Simulation summary

r²SCAN predicts that ZrTiSb [I4mm, tetragonal] has a phonon-limited resistivity at 300 K of 55.5 μΩ cm.
r²SCAN predicts that CoSnSi [P21/m] has a phonon-limited resistivity at 300 K of 26.8 μΩ cm.
GGA-PBEsol gives BaLaN4 [C2] a phonon-limited resistivity at 300 K of 22.0 μΩ cm.
r²SCAN gives PtAg [P4/nmm, tetragonal] (4/4 superlattice) a phonon-limited resistivity at 300 K of 12.0 μΩ cm.